{"compound": "Ti(NH)Cl4* + H* -> Ti(NH)Cl3* + HCl* on N/Ti-terminated TiN (100)", "method": "harmonic transition-state theory on optB88-vdW//rev-vdW-DF2", "remark": "the same calculation in rev-vdW-DF2 missed its lab check on barriers; only an estimate, as no saddle converged; a reactant or product has no intact minimum", "base-10 logarithm of the per-site forward rate constant in s⁻¹ at 200 °C and unit coverages": -3.2, "base-10 logarithm of the per-site forward rate constant in s⁻¹ at 300 °C and unit coverages": -0.2, "base-10 logarithm of the per-site forward rate constant in s⁻¹ at 400 °C and unit coverages": 1.8}
{"compound": "aluminum-substituted HfO2 in the ferroelectric o-phase (Pca21) with a cation doping level of 6.25%, a compensating vacancy concentration of 1.56% of O sites and sequential dopant filling of adjacent (001) cation layers", "system": "unstressed Hf30Al2O63 supercell, single-domain, long axis labelled 1, positive 3 along the polarization relative to the fluorite parent phase", "method": "r2SCAN+rVV10", "electronic (clamped-ion) part of the piezoelectric coefficient e33 [C m⁻²]": 0.58, "e33 (internal-strain contribution) [C m⁻²]": -1.99, "clamped-ion elastic stiffness constant c33 [GPa]": 456}
{"compound": "F in place of one Si atom 4.9 Å below the Ni/Si-terminated NiSi(111) surface", "system": "axes b < a < c", "method": "rev-vdW-DF2", "z(F) − z(top atoms of clean surface) [Å]": -5.10, "F off-centering distance [Å]": 0.41, "nearest F–Ni separation [Å]": 2.11, "Bader charge on F [e]": -0.73, "greatest distance moved by a host atom [Å]": 0.12}
{"compound": "monolayer of MoS2, then modified (S replaced by O: 2.9 per nm²)", "system": "recoil ejection of MoO from the surface, kick along the outward normal to the group MoO as a whole with ligands that it shared with its neighbours, which has 4 Mo-S, 1 Mo-O and 2 O-Mo bonds to the surface and whose Mo lies 1.66 Å below the highest atom, 1.40 nm² cell at 0 K", "method": "r2SCAN+rVV10 on r2SCAN geometries", "remark": "not checked against measurements", "energy required to fully detach neutral MoO without re-optimisation of either fragment [eV]": 15.82}
{"compound": "one Au atom on free-standing graphene with a single C vacancy under 2% biaxial tensile strain", "method": "rev-vdW-DF2 on r2SCAN+rVV10 geometries", "remark": "the same calculation in r2SCAN+rVV10 missed its lab check", "maximum binding energy over all sites, relative to the free atom (positive = bound) [eV]": 3.12, "transition-state energy relative to the isolated atom, for passage through the sheet [eV]": -1.04, "energy at the most stable site relative to an adatom on the pristine sheet [eV]": -2.72, "ΔETS for passing through the sheet (ref. adatom on pristine sheet) [eV]": -0.64}
{"compound": "wurtzite Al0.67Sc0.33N with B on 12.5% of the cation sites", "system": "stress-free, one quasi-random Al26Sc16B6N48 cell", "method": "HSE06 on r2SCAN+rVV10 geometries", "remark": "this method missed its lab check", "calculated Eg (counting any defect levels) [eV]": 3.43}
{"compound": "amorphous SiO2 slab bearing 4.1 OH per square nanometer of surface", "system": "band of the Si-O stretch of OH bonded to Si (mixed with the motion of the slab's own bonds; the lower in wavenumber of 2 such; one mode per cell) at the reacting site before the step O-H* + SiMe3Cl → O-SiMe2Cl* + CH4, 1.5 nm² surface cell", "method": "DFT-PBEsol", "remark": "not checked against measurements; one small patch, and a learned potential made the glass; less sure, as it couples to atoms that were held", "IR intensity per cell with the field normal to the surface [km/mol]": 6.9}
{"compound": "OH-terminated m-HfO2(001) (7.6 bridging OH nm⁻²)", "system": "N atom (in C6H18N3Sn; bonded to 2 C and Sn, and to Hf of the surface) of the adsorbed product of the step O-H* + Sn(NMe2)4 → O-Sn(NMe2)3* + HNMe2, at a coverage of 0.95/nm²", "method": "PBEsol ΔSCF on r2SCAN+rVV10 geometries", "remark": "not checked against measurements; the product may have lower forms", "N 1s core-level shift (CLS) referenced to N with 2 C and one Sn as bonded neighbors in the isolated Sn(NMe2)4 molecule [eV]": -0.19}
{"compound": "monoclinic Hf1 O4 Zr1", "space_group": "Pc, No. 7", "system": "Y-on-Zr substitution next to an O vacancy, polar orthorhombic phase, alternating Hf/Zr (001) layers, charge state +1, O site coordinated by 2 Zr (2.04–2.16 Å) and 1 Hf (2.13 Å)", "method": "DFT (r2SCAN)", "remark": "such values missed their lab check", "initial-state shift in O 1s core-electron binding energy (ΔCEBE) from its perfect-crystal value, for a single atom 3.7 Å from the defect center [eV]": 0.20, "initial-state shift in O 1s core-electron binding energy (ΔCEBE) from its perfect-crystal value, for a single atom 4.6 Å from the defect center [eV]": 0.28, "initial-state shift in O 1s core-electron binding energy (ΔCEBE) from its perfect-crystal value, for a single atom 4.8 Å from the defect center [eV]": 0.41, "initial-state O 1s core-level binding-energy shift relative to the perfect crystal (single atom 4.9 Å from the defect center, lower value of the 2 inequivalent sites at that distance) [eV]": 0.33, "initial-state chemical shift of the oxygen 1s binding energy, referenced to the perfect lattice, for the atom with the higher value of 2 distinct kinds lying 4.9 Å from the centre of the defect [eV]": 0.42}
{"compound": "hexagonal Ag5 Sr1", "space_group": "P6/mmm, No. 191", "system": "no grain boundaries, completely diffuse surface scattering, orientation average", "method": "r2SCAN + spin-orbit coupling + a Boltzmann size-effect model", "remark": "not checked against measurements; its bulk resistivity comes from a calculation that missed its lab check", "ρ_film (5 nm, 295 K) [μΩ-cm]": 20.9, "ρ_film (10 nm, 295 K) [μΩ-cm]": 14.9, "ρ_film (20 nm, 295 K) [μΩ-cm]": 11.7, "ρ_film (50 nm, 295 K) [μΩ-cm]": 9.61}
{"compound": "bare (110)-oriented tungsten surface", "system": "Ru atom (in C5H5Ru; bonded to 5 C, and to 4 W of the surface) of the adsorbed product of the step RuCp2 → Ru(C5H5)* + C5H5*, at a coverage of 0.88/nm²", "method": "RPBE ΔSCF on r2SCAN+rVV10 geometries", "remark": "its lab check passed, but had no case like this; its calibration, in a metal, may not carry over; the product may have lower forms; less sure for a transition metal in a compound", "BE(Ru 3d5/2) relative to the Fermi edge with single-line experimental calibration [eV]": 279.60}
{"compound": "one Re atom on suspended single-layer 1H-MoS2 with a pair of neighbouring V_S in the upper face", "method": "HSE06+rVV10 on r2SCAN+rVV10 geometries", "remark": "not checked against measurements; a trap on the path costs more to leave; from below, a trap on the path costs more to leave", "top-to-bottom penetration barrier (Eb) from the as-landed adsorbed state [eV]": 3.31, "penetration barrier from below, relative to the landing site [eV]": 0.07}